First-principles data

Task: estimate the GLLB-SC result for monoclinic PbGe₂F₆ (space group C2/m, #12).
Answer: reciprocal of the direction-averaged inverse hole effective mass 1.686 m₀

Task: estimate the mBEEF result for rhombohedral MgCdC₂N₄ (space group R3̄m, #166) (at the lattice parameters of MgZnC₂N₄).
Answer: reciprocal of the direction-averaged inverse hole effective mass 1.099 m₀

Q: What does HLE16 give for Sr3In2O6 (space group I4/mmm) (-1.5% biaxial strain in the (001) plane)?
A: The reciprocal of the direction-averaged inverse hole effective mass is 1.421 m₀.

Q: What does GLLB-SC give for orthorhombic Ba₂CaAs₂ (space group Ibam, #72)?
A: The reciprocal of the direction-averaged inverse hole effective mass is 0.439 m₀.

Q: What does PBEsol give for orthorhombic BiNbO₄ (space group Cmc2₁, #36) (-1% [100] uniaxial strain)?
A: The reciprocal of the direction-averaged inverse hole effective mass is 1.496 m₀, the total energy per atom referenced to zero strain is 1.221 meV/atom and the axial stress under uniaxial loading (tensile positive) is -2.776 GPa.

Q: What does LDA give for C8H20Cu2I2N4S4 (space group P-1) (at 0.5 GPa) (remark: doubtful)?
A: The reciprocal of the direction-averaged inverse hole effective mass is 5.491 m₀.

Q: What does r2SCAN+rVV10 give for monoclinic C₁₆Co₃CrNO₁₄ (space group P2₁/m, #11) (under an applied pressure of 4 GPa)?
A: The reciprocal of the direction-averaged inverse hole effective mass is 5.072 m₀.

Task: estimate the r2SCAN result for wurtzite BP (space group P63mc) (+2.25% shear strain between [1-100] and [11-20]).
Answer: reciprocal of the direction-averaged inverse hole effective mass 0.343 m₀, total energy per atom referenced to zero strain 3.434 meV/atom and shear stress τ 4.201 GPa

Task: estimate the vdW-DF result for rhombohedral LaCdPTe (space group R3̄m, #166).
Answer: reciprocal of the direction-averaged inverse hole effective mass 0.931 m₀

Q: What does TASK give for K2NaTa3O9 (space group P-3m1) (remark: doubtful)?
A: The reciprocal of the direction-averaged inverse hole effective mass is 1.522 m₀.

Q: What does PBEsol give for K2LiAgPbO4 (space group Cm) (remark: doubtful: the gap is so narrow that the bands may be inverted)?
A: The reciprocal of the direction-averaged inverse hole effective mass is 4.487 m₀.

Task: estimate the TASK result for orthorhombic Mg₂MoO₅ (space group Cmcm, #63).
Answer: reciprocal of the direction-averaged inverse hole effective mass 1.805 m₀